- AlB3N3As (space group Imm2, no. 44): HSE06@PBE computed minimum vertical band gap 2.931 eV
- CoPt2Ni (space group P3m1), +3% biaxial strain in the (0001) plane, other dimensions held: LDA density of states N(E) averaged over approximately E_F ± 0.2 eV 1.257 states/eV per atom, ⟨v_F⟩ 2.939 10⁵ m/s, spin polarisation in the vicinity of the Fermi level -64.78 %, largest on-site spin moment 1.944 μ_B
- Mo3ReS4Se4 (space group P3m1), at 2 GPa: PBE+D3(BJ) volume change -3.295 %
- AgCuMn2Sb2 (space group P-4m2): MACE-MPA-0 (machine-learned potential) V/N 18.7 Å³/atom